PET-OMAD-S (machine-learned potential) run on fluorite-type Al2Cu (Fm-3m), -3% biaxial strain in the (001) plane finished: lowest optical-branch frequency at the BZ center (negative for an imaginary mode) = 257.6 cm^-1
DFT (PBEsol) run on ReMo₂NbS₈, freestanding sheet, +1% biaxial strain in its plane finished: E_vac − E_VBM = 5.61 eV
PET-OMat-S (machine-learned potential) run on VTiNb₂S₈ (#8), +3% biaxial strain in the (001) plane finished: volume = 22.7 Å³ per atom
DFT (PBE) run on AlGaSc₂O₆ (#146) finished: ΔHf = -2.91 eV/atom